{"compound": "In5GaN5Sb", "space_group": "P3m1, No. 156", "method": "PBEsol", "electronic density of states near the Fermi level (within about 0.4 eV) [states/eV per atom]": 0.126}